Calculated properties

DFT (PBEsol) gives trigonal Al2Ga2N3P (P3m1) (+0.8% strain applied along the [1-100] axis) a mean transverse strain of -0.211 %.
DFT (r2SCAN) predicts that tetragonal Sn3HfO8 (P-4m2) (-1% strain applied along the [001] axis) has a mean transverse strain of 0.312 %.
r2SCAN+D3(BJ) predicts that 1T-tantalum diselenide (P-3m1) (-1.6% strain applied along the [11-20] axis) has a mean transverse strain of 0.324 %.
DFT (r2SCAN) predicts that rhombohedral SnCa3Sr3S8 (R-3m) (-3% strain applied along the [11-20] axis) has a mean transverse strain of 0.765 %.
hybrid DFT (HSE06) gives InGa6P5As2 (R3m) (-1.5% uniaxial strain along [11-20]) a mean transverse strain of 0.330 %.
DFT (r2SCAN) predicts that rhombohedral InCdPS (R3m) (+1.2% strain applied along the [0001] axis) has a mean transverse strain of -0.311 %.
DFT (r2SCAN) predicts that Nb2MoZn (P4/mmm) (-2.25% uniaxial strain along [110]) has a mean transverse strain of 0.813 %.
DFT (r2SCAN) gives tetragonal In2Ba3O6 (I4/mmm) (+2% strain applied along the [110] axis) a mean transverse strain of -0.490 %.
hybrid DFT (HSE06) predicts that tetragonal Sn2HgMgP4 (I-4) (+1.6% strain applied along the [001] axis) has a mean transverse strain of -0.562 %.
DFT (r2SCAN) gives Ge3Si (P-4m2) (-1.5% uniaxial strain along [001]) a mean transverse strain of 0.384 %.
DFT (r2SCAN) predicts that trigonal AlAgCo2 (P3m1) (+1% strain applied along the [1-100] axis) has a mean transverse strain of -0.326 %.
DFT (r2SCAN) predicts that Cu2Sb-type manganese aluminum germanide (P4/nmm) (+1% strain applied along the [001] axis) has a mean transverse strain of -0.248 %.